RPBE//rev-vdW-DF2 run on reaction tmm* + O* → CH2C(CH)CH2* + OH* on Ru(0001), tmm: trimethylenemethane finished: activation energy Ea (reference: reactants adsorbed separately) = 1.97 eV
r2SCAN+rVV10//rev-vdW-DF2 run on elementary step cyclo[C(CCHO)CCHCHCH]* + O* -> cyclo[C(CCO)CCHCHCH]* + OH* on the Rh(211) surface (remark: the same calculation in rev-vdW-DF2 missed its lab check; the slab's lower magnetic state isn't used) finished: activation energy Ea (reference: reactants adsorbed separately) = 1.42 eV
optB88-vdW//rev-vdW-DF2 run on the reaction MoCl5* + SiH3* → MoCl4* + SiH3Cl* on Mo(110) (remark: the same calculation in rev-vdW-DF2 missed its lab check; only an estimate, as no saddle converged; further bonds break past the saddle) finished: activation energy Ea (reference: reactants adsorbed separately) = 0.56 eV
optB88-vdW//rev-vdW-DF2 run on surface reaction Ir(CH2CHCH2)(CO)3(ads) + O(ads) → Ir(CH2CCH2)(CO)3(ads) + OH(ads) on Ir(211) (remark: the same calculation in rev-vdW-DF2 missed its lab check; the barrier may be far too high, as the path may not begin at the reactant's lowest pose; probably too high; only an estimate, as no saddle converged) finished: activation energy Ea (reference: reactants adsorbed separately) = 0.80 eV